Simulation summary

crystal & space group & theory & result & experiment \\
\hline
FeTiO$_3$ & #9 & r²SCAN+U & computed direct gap E$_g$^dir 1.77 eV & - \\
Sr(IO$_3$)$_2$ & #165 & HSE06 & computed direct gap E$_g$^dir 5.67 eV & - \\
LuWN$_3$ & #26 & HSE06 & computed direct gap E$_g$^dir 2.22 eV & - \\
Rb$_2$CuTaS$_4$ & #70 & HSEsol & computed direct gap E$_g$^dir 3.57 eV; computed E$_g$^SOC 3.39 eV; calculated density 4.05 g/cm3; formation energy with respect to competing phases -12 meV per atom & - \\
SrPb$_2$(PF$_6$)F$_5$ & #1 & HSE06 & computed direct gap E$_g$^dir 6.69 eV & - \\
Mn3F8 & C2/m & r²SCAN+rVV10 & computed direct gap E$_g$^dir 0.67 eV & - \\
LiBe$_2$(BO$_3$)Cl$_2$ & #146 & HSE06 & computed direct gap E$_g$^dir 6.37 eV & - \\
CrNiAgF6 & No. 216 & r²SCAN+U & computed direct gap E$_g$^dir 3.38 eV & - \\
SnVF8 & Imm2 & HSE06 & computed direct gap E$_g$^dir 3.69 eV & - \\
Rb$_2$InGaH$_4$ & #38 & HSE06 & computed direct gap E$_g$^dir 1.53 eV & - \\
α-NaFeO2 & R-3m & r²SCANh & computed direct gap E$_g$^dir 3.31 eV; calculated density 4.39 g/cm3 & NaFeO2 (phase not stated): density = 4.05 g/cm³ \\
AgPS$_3$ & #12 & r²SCANh & computed direct gap E$_g$^dir 2.61 eV; calculated density 3.50 g/cm3; formation energy with respect to competing phases 4 meV per atom & - \\